At the HSE06 with spin-orbit coupling level, half-Heusler yttrium platinum bismuthide shows a SOC-induced band gap narrowing (HSE06) of 0.00 eV. At the HSE06 with spin-orbit coupling level, trigonal Ge2 In1 Sb1 Te5 in No. 156 shows a SOC-induced band gap narrowing (HSE06) of 0.00 eV. At the HSE06 with spin-orbit coupling level, BiAs in R3m shows a SOC-induced band gap narrowing (HSE06) of 0.00 eV. According to HSE06 with spin-orbit coupling, monoclinic Ag1 Sb1 Te1 in No. 12 has a SOC-induced band gap narrowing (HSE06) of 0.00 eV. According to HSE06 with spin-orbit coupling, monoclinic Sb1 Se1 Zr1 in No. 12 has a SOC-induced band gap narrowing (HSE06) of 0.00 eV. According to HSE06 with spin-orbit coupling, Bi3Sb in R3m has a SOC-induced band gap narrowing (HSE06) of 0.00 eV. At the HSE06 with spin-orbit coupling level, rhombohedral Na3Au3Bi2 intermetallic in No. 166 shows a SOC-induced band gap narrowing (HSE06) of 0.00 eV. At the HSE06 with spin-orbit coupling level, tetragonal Li2SrBi2 intermetallic in No. 129 shows a SOC-induced band gap narrowing (HSE06) of 0.00 eV. At the HSE06 with spin-orbit coupling level, CdSn2As2 in R-3m shows a SOC-induced band gap narrowing (HSE06) of 0.00 eV. At the HSE06 with spin-orbit coupling level, rhombohedral gold bismuth antimonide (Au2BiSb3) in No. 148 shows a SOC-induced band gap narrowing (HSE06) of 0.00 eV. At the HSE06 with spin-orbit coupling level, tetragonal Ge1 Sc4 Se3 in No. 139 shows a SOC-induced band gap narrowing (HSE06) of 0.00 eV. At the HSE06 with spin-orbit coupling level, KCd2Sb2 in P4/nmm shows a SOC-induced band gap narrowing (HSE06) of 0.00 eV. According to HSE06 with spin-orbit coupling, Pb4SnSe5 in R-3m has a SOC-induced band gap narrowing (HSE06) of 0.47 eV. According to HSE06 with spin-orbit coupling, rhombohedral platinum silicide (PtSi64) in No. 166 has a SOC-induced band gap narrowing (HSE06) of 0.03 eV. According to HSE06 with spin-orbit coupling, parkerite (Ni3Bi2S2) has a SOC-induced band gap narrowing (HSE06) of 0.00 eV. At the HSE06 with spin-orbit coupling level, MgNi2Bi4 in Cmcm shows a SOC-induced band gap narrowing (HSE06) of 0.00 eV. According to HSE06 with spin-orbit coupling, Pd3Bi2S2 in I213 has a SOC-induced band gap narrowing (HSE06) of 0.00 eV. At the HSE06 with spin-orbit coupling level, sylvanite AgAuTe4 shows a SOC-induced band gap narrowing (HSE06) of 0.00 eV. At the HSE06 with spin-orbit coupling level, InSbTe3 in P21/m shows a SOC-induced band gap narrowing (HSE06) of 0.00 eV. According to HSE06 with spin-orbit coupling, pilsenite (Bi4Te3) has a SOC-induced band gap narrowing (HSE06) of 0.00 eV. At the HSE06 with spin-orbit coupling level, tetragonal lanthanum bismuth telluride (LaBiTe) in No. 129 shows a SOC-induced band gap narrowing (HSE06) of 0.00 eV. According to HSE06 with spin-orbit coupling, rhombohedral yttrium scandium selenide (YScSe2) in No. 160 has a SOC-induced band gap narrowing (HSE06) of 0.00 eV. According to HSE06 with spin-orbit coupling, Bi4SiTe7 in P-3m1 has a SOC-induced band gap narrowing (HSE06) of 0.93 eV. According to HSE06 with spin-orbit coupling, trigonal Bi4 Ge1 Te7 in No. 164 has a SOC-induced band gap narrowing (HSE06) of 0.95 eV.